Simulation summary

Formula & Space group & System & Theory & Remark & Result \\
\hline
TiV & Pm-3m & - & DFT (LDA) & doubtful: it includes the strain energy of another functional's geometry & relative total energy (P$\bar{6}$m2 phase taken as zero) -98.34 meV per atom \\
Ge$_{5}$Si$_{3}$ & P3m1, #156 & -0.8% uniaxial strain along [11-20] & DFT-PBEsol & - & lattice constant a 3.943 Å; c-axis length 12.95 Å; density ρ 4.284 g/cc; mean nearest-neighbor separation 2.399 Å; shortest bond length from Ge to its first coordination sphere 2.405 Å; longest Ge bond length in the first coordination shell 2.472 Å \\
GaCe$_{3}$ & Pm$\bar{3}$m, #221 & at 1 GPa & DFT (LDA) & - & electronic density of states near the Fermi level (within about 0.2 eV) 2.969 states/eV per atom; average v$_{F}$ 1.519 10⁵ m/s \\
stannite-type SnZnCu$_{2}$Se$_{4}$ & - & at 8 GPa & DFT-r2SCAN & - & frequency of the lowest Γ-point optical mode (negative values denote imaginary frequencies) 41.60 1/cm \\
Mg3SSeTe & Imm2 & - & PET-OMat-S (machine-learned potential) & - & G$_{H}$ 15.56 GPa; VRH Young's modulus 41.73 GPa; Poisson's ratio (Voigt–Reuss–Hill average) 0.341; speed of sound (longitudinal, polycrystalline) 4.567 km/s; transverse sound velocity v$_{t}$ of the polycrystalline aggregate 2.242 km/s; Debye temperature from elastic wave velocities 247.3 K \\
Al$_{2}$PCl$_{2}$Br & P2/m, #10 & +1.5% shear strain between [001] and [010] & PBE+D3(BJ) & doubtful: the cell may not be fully relaxed & static dielectric constant ε$_{0}$ 5.7 \\
Pt$_{2}$PdMo$_{3}$Si$_{3}$ & P3m1, #156 & - & DFT-PBE & - & formation energy -0.02 eV atom⁻¹ \\
NbHfN$_{2}$ & P$\bar{6}$m2, #187 & - & PET-OMat-S (machine-learned potential) & - & formation energy -1.32 eV atom⁻¹ \\
GaAlN$_{2}$ & P3m1, #156 & -1.5% uniaxial strain along [1-100], other dimensions held & DFT (LDA) & - & conduction-band effective mass 0.25 m_0 \\
Ni$_{3}$Co$_{4}$VSi$_{4}$ & Pm, #6 & - & PET-OMat-S (machine-learned potential) & - & bulk elastic modulus 201 GPa \\
CO$_{2}$ & P4$_{2}$/mnm, #136 & - & DFT-PBEsol & - & formation energy 0.01 eV atom⁻¹ \\
CuTaBr$_{2}$F & Pmmm, #47 & - & DFT-r2SCAN & - & average volume per atom 22.5 Å³ per atom \\